According to HSE06, MgSiF6 (R-3) (remark: doubtful) has a direction-averaged hole mass m$_h$ (harmonic mean) of 4.217 mₑ. According to r2SCAN, AuGaSiSe$_4$ (I$\bar{4}$) has a direction-averaged hole mass m$_h$ (harmonic mean) of 1.316 mₑ. At the r2SCAN level, PbCaS$_2$ (R$\bar{3}$m) shows a direction-averaged hole mass m$_h$ (harmonic mean) of 0.345 mₑ. According to r2SCAN+D3(BJ), Bi$_3$ScSe$_3$Te$_3$ (R3m) has a direction-averaged hole mass m$_h$ (harmonic mean) of 0.872 mₑ. At the SCAN+rVV10 level, MgGeP$_2$O$_8$ (C2/m) (remark: doubtful) shows a direction-averaged hole mass m$_h$ (harmonic mean) of 1.829 mₑ. According to r2SCAN, MgTiF$_6$ (Fm$\bar{3}$m) (remark: doubtful) has a direction-averaged hole mass m$_h$ (harmonic mean) of 3.093 mₑ. At the r2SCAN level, CsCuSe (Cmcm) (remark: doubtful) shows a direction-averaged hole mass m$_h$ (harmonic mean) of 0.589 mₑ. According to PBEsol, MgBi$_2$F$_8$ (C2/m) has a direction-averaged hole mass m$_h$ (harmonic mean) of 1.929 mₑ, a Hill shear modulus of 27.77 GPa, a polycrystalline Young's modulus (Hill) of 73.29 GPa, a Poisson's ratio (Voigt–Reuss–Hill average) of 0.320 and a polycrystalline longitudinal elastic wave velocity v$_l$ of 4.077 km s⁻¹. According to LDA, In$_3$TeS$_2$ (C2/m) has a direction-averaged hole mass m$_h$ (harmonic mean) of 0.177 mₑ. According to r2SCAN, MgZnGeO4 (Imma) has a direction-averaged hole mass m$_h$ (harmonic mean) of 0.944 mₑ. According to rev-vdW-DF2, Li2Mg2InGaO6 (C2) has a direction-averaged hole mass m$_h$ (harmonic mean) of 1.219 mₑ. According to PBEsol, Lu2TiO5 (C2/c) (remark: doubtful) has a direction-averaged hole mass m$_h$ (harmonic mean) of 3.364 mₑ. According to r2SCAN+D4, Ag$_2$AlGaS$_4$ (I$\bar{4}$) has a direction-averaged hole mass m$_h$ (harmonic mean) of 0.758 mₑ. At the r2SCAN level, Ga4PAs2Sb (P-42m) shows a direction-averaged hole mass m$_h$ (harmonic mean) of 0.113 mₑ. According to PBEsol, CaInGaTe$_2$S$_2$ (P1) (remark: doubtful) has a direction-averaged hole mass m$_h$ (harmonic mean) of 1.026 mₑ. According to mBEEF, SrCaPBr (R3m) has a direction-averaged hole mass m$_h$ (harmonic mean) of 0.946 mₑ. According to r2SCAN+D4, MgCd$_3$S$_2$Se$_2$ (Fmm2) has a direction-averaged hole mass m$_h$ (harmonic mean) of 0.416 mₑ. At the PBEsol level, Ga$_2$Al$_5$Sb$_7$ (R3m) shows a direction-averaged hole mass m$_h$ (harmonic mean) of 0.125 mₑ, a Hill shear modulus of 29.69 GPa, a polycrystalline Young's modulus (Hill) of 75.10 GPa, an elastic stiffness c11 of 97.95 GPa and an elastic stiffness c12 of 33.62 GPa. At the r2SCAN+SOC level, KRb3Sr4BiAs3 (I4mm) (remark: doubtful) shows a direction-averaged hole mass m$_h$ (harmonic mean) of 1.408 mₑ. At the r2SCAN level, Ga$_5$NP$_3$As (Imm2) shows a direction-averaged hole mass m$_h$ (harmonic mean) of 0.204 mₑ. At the WC level, CdGaAlSSe$_3$ (P1) shows a direction-averaged hole mass m$_h$ (harmonic mean) of 0.509 mₑ. According to LDA, Ga3AlSbAs3 (Pmm2) has a direction-averaged hole mass m$_h$ (harmonic mean) of 0.086 mₑ. According to r2SCAN, SnSi$_5$ (I$\bar{4}$m2) has a direction-averaged hole mass m$_h$ (harmonic mean) of 0.190 mₑ. At the optB86b-vdW level, InB4PSb3As (P1) shows a direction-averaged hole mass m$_h$ (harmonic mean) of 0.216 mₑ. At the LDA level, Rb$_2$Li$_2$HfSe$_4$ (C222) shows a direction-averaged hole mass m$_h$ (harmonic mean) of 1.009 mₑ. At the PBEsol level, CsPbTlCl$_6$ (P312) (remark: doubtful) shows a direction-averaged hole mass m$_h$ (harmonic mean) of 8.407 mₑ. At the PBEsol level, Sc$_2$SnGeO$_7$ (Cm) (remark: doubtful) shows a direction-averaged hole mass m$_h$ (harmonic mean) of 3.787 mₑ. At the r2SCAN level, Cs$_2$Be$_2$PAs (P$\bar{6}$m2) shows a direction-averaged hole mass m$_h$ (harmonic mean) of 0.374 mₑ. According to LDA, PbGe2Si3N8 (R-3m) has a direction-averaged hole mass m$_h$ (harmonic mean) of 0.924 mₑ, a Hill shear modulus of 185.3 GPa, a polycrystalline Young's modulus (Hill) of 440.9 GPa, an elastic stiffness c11 of 523.4 GPa and an elastic stiffness c12 of 122.3 GPa. At the LDA level, CaZn$_3$SeTe$_3$ (R3m) shows a direction-averaged hole mass m$_h$ (harmonic mean) of 0.338 mₑ. According to r2SCAN, Al$_6$PAs$_5$ (P$\bar{4}$m2) has a direction-averaged hole mass m$_h$ (harmonic mean) of 0.284 mₑ. According to HSE03, Rb$_2$V$_2$Br$_3$Cl$_3$ (Pm) (remark: not the ground state; doubtful) has a direction-averaged hole mass m$_h$ (harmonic mean) of 3.235 mₑ and a mixing energy relative to RbVBr$_3$ and RbVCl$_3$ in the P63/mmc structure of 2.639 meV atom⁻¹.